First-principles data

Compound & Case & Functional & Remark & Energy of the transition state relative to the neutral dangling bond alone and HF in the gas [eV] & Reaction energy from separated reactants to separated products [eV] \\
\hline
near-interface Si dangling bond with three N back-bonds at Si$_{3}$N$_{4}$ on both polar faces of Al$_{0.25}$Ga$_{0.75}$N & 1.0 Å into the amorphous Si3N4 from interface 2, the N face, (000-1), of Al0.25Ga0.75N against Si3N4, total charge 0, reaction: Si• + HF → Si-F + H & HISS & one path at one site in one model; the released atom ends up bonded, not free; not checked against measurements & -0.36 & -0.82 \\